- Yb(O2)F2 (C2/m): hybrid DFT (HSE06) maximum magnitude of the atomic-sphere moment μ(Yb) 0.96 μ_B, maximum magnitude of the atomic-sphere moment μ(O) 0.31 μ_B
- cesium manganese scandium fluoride Cs2Mn3ScF12 (No. 166): hybrid DFT (HSE06) maximum magnitude of the atomic-sphere moment μ(Mn) 3.96 μ_B
- CCo2GeSiY2 (No. 8): hybrid DFT (HSE06) maximum magnitude of the atomic-sphere moment μ(Co) 1.36 μ_B
- Ag3AlF8 (P1): hybrid DFT (HSE06) maximum magnitude of the atomic-sphere moment μ(Ag) 0.62 μ_B, maximum magnitude of the atomic-sphere moment μ(F) 0.21 μ_B